- underdense amorphous InGaZnO$_{4}$ of density 5.24 g/cm³, In atom (bonded to 6 O; 3.99 Å from the defect) at an O vacancy (charge 0; the missing O was bonded to 1 Ga and 2 Zn; nearest metals Ga at 1.6 Å, Zn at 1.7 Å, Zn at 2.1 Å, Zn at 2.9 Å and Ga at 3.0 Å): r²SCAN (remark: not checked against measurements; a learned potential made the glass; includes a lasting rearrangement of the glass; with the core hole its sign may differ) initial-state In 1s core-level binding energy shift relative to the In average in the defect-free film 0.04 eV, initial-state In 1s core-level binding energy shift relative to the same atom in the defect-free structure -0.06 eV